LDA on r²SCAN+rVV10 geometries predicts that a capacitor at V = 0 (film: wurtzite Al0.67Sc0.33N (0001), both electrodes: TiN (111) with Ti termination) (8-cation-plane film with zigzag chains of the minority cation, rock-salt TiN strained to the film lattice, abrupt single-domain model, top interface with Pt substituted for the electrode's first-plane metal, P directed away from it) (remark: the same calculation in HSE06 missed its lab check; the electrode is strained by up to 5.6%; an electrode reconstructed) has an electron SBH at the interface on the tail side of the polarization vector of 1.38 eV, an electron barrier height for polarization directed toward the interface of 1.35 eV, a φBp at the interface where P points from the electrode into the film of 1.40 eV and a hole injection barrier at the electrode to which the polarization points of 1.44 eV.
DD-PBE0 on HSE06 geometries predicts that a Zn–Li defect pair (Zn(Ga)–Li(i)) in β-gallia (charge +2, spin 1, on the Ga site with 4 O at a mean 1.84 Å, about Cs symmetry, nucleus: Li with 4 O at 1.87 to 1.97 Å, 1 Zn at 2.50 Å and 1 Ga at 2.51 Å, part of the defect, 1.89 Å from the atom with the most spin) has a contact hyperfine coupling to the lithium-7 nucleus of -0.57 MHz, an anisotropic ⁷Li hyperfine constant b (A∥ = a + 2b) of 2.31 MHz, a quadrupole coupling constant χ(⁷Li) of 0.20 MHz and a local spin population from Voronoi analysis of 0.006 electrons.
TASK on r²SCAN+rVV10 geometries gives a shorted capacitor of tetragonal (P42/nmc) Hf0.5Zr0.5O2 (100) between O-ended IrO2(100) electrodes (8 cation planes thick, ordered alloy, clamped to the polar phase's lattice, pseudocubic indices, fourfold axis in the plane along the polar phase's long axis, rutile IrO2 strained to fit the film, abrupt single-domain model) (remark: not checked against measurements; an electrode reconstructed) an out-of-plane E-field magnitude inside the film of 0.0 MV/cm.
PBE0-D3(BJ)//ωB97X-D3(BJ) predicts that the gas-phase protolysis HfF4 + (CH3)3CNH2 → Hf((CH3)3CNH)F3 + HF (remark: the same calculation in ωB97M-V missed its lab check on transition metals' reaction enthalpies) has a molar reaction enthalpy ΔrH at T = 298 K of 92.9 kJ mol⁻¹.
rev-vdW-DF2//r²SCAN+rVV10 predicts that the etch step *AlCl2 + HCl(g) → *AlCl2-Cl + H (on 1 O) (HCl splitting its H-Cl bond; once the site has reacted with 2 HCl) on pristine amorphous Al2O3 (at a site with one Al that starts bonded to O at 1.84, O at 1.87, O at 1.90, Cl at 2.12 and Cl at 2.39 Å, 1.11 nm² cell) (remark: not checked against measurements; a barrierless path may exist; a higher saddle may lie on the way; a lower path may exist; one patch of a glass that a learned potential made) has an E_act (adsorbed reactants → TS) of 0.63 eV, a transition-state energy relative to the separated reactants of -0.14 eV and an energy barrier for the reverse reaction of 0.81 eV.
DFT (r2SCAN) gives As at the Cu Σ3 (111)[1-10] symmetric tilt GB (fcc) (Cu-site substitution in the boundary plane, coverage one solute per 0.66 nm²) (remark: this method missed its lab check) an energy change on moving the solute from a substitutional site in bulk Cu to the segregation site of -0.02 eV.
r²SCAN+rVV10//rev-vdW-DF2 gives the reaction NiCp(NO)* → Ni(Cp)* + NO* on Al/Ni-terminated NiAl(110) precovered with 12.8 Al per nm² (0.94 nm² cell) (remark: the same calculation in rev-vdW-DF2 missed its lab check on clean surfaces' barriers; the surface itself rearranges) an Ea from the adsorbed reactant of 0.80 eV and a transition-state energy relative to the gas-phase reactant of -2.65 eV.
r²SCAN+rVV10 gives SF6/fluorinated rutile-SnO2(110) (F_t 4.7 nm⁻², F_br 4.7 nm⁻²) (molecular adsorption, coverage 0.78 nm⁻²) (remark: not checked against measurements; depends on the slab's thickness) a ΔE_ads (negative means binding) of -0.31 eV.
r²SCAN+rVV10 gives one Bi adatom on Si(111):Cl (one Cl on each surface Si) a d_min(adatom–Cl) at the saddle point of the lowest-energy hopping path of 3.84 Å, a hTS of the easiest hop (zero at the clean surface's outermost atom) of 3.32 Å, a Bader charge at the saddle point for the most favorable hop of 0.05 e and an adatom local spin magnetic moment, magnitude, by Hirshfeld analysis at the saddle of the minimum-barrier hop of 2.86 μ_B.
LAK on r²SCAN geometries gives an O atom (bonded to 2 In and 2 Zn; 3.13 Å from the defect) at an O vacancy holding two H (charge 0; as two H on metals; the missing O was bonded to 4 In; nearest metals In at 1.9 Å, In at 2.1 Å, In at 2.4 Å, In at 2.6 Å and In at 3.4 Å) in a-InZnO (In:Zn = 2:1) (remark: such values missed their lab check; a learned potential made the glass) a C_Q(¹⁷O) of 2.08 MHz.
G₀W₀@r²SCAN + r²SCAN relaxation energies predicts that carbon-site erbium in orthorhombic Si₂CN₄ (#41) (remark: the carriers may be the host's own; a charge may not be stable; the host's gap may be too narrow; not converged with the cell's size; not checked against measurements; 4f levels left out) has a (-/2-) level relative to the valence band maximum of 5.43 eV.
RPBE//rev-vdW-DF2 gives SiH3SiHSiH3* on Si-terminated tetragonal MoSi2(112) with Br* preadsorbed at 6.5 nm⁻² (supercell area of 1.24 nm²) (remark: the same calculation in rev-vdW-DF2 missed its lab check on clean surfaces; the surface itself rearranges; the layer rearranges into a higher form than its reference, and a lower one may exist; the layer has a lower arrangement that the search missed) a formation energy w.r.t. SiH4(g) + H2(g) of 1.52 eV and an adsorption energy difference from the bare surface (positive if weaker) of 1.79 eV.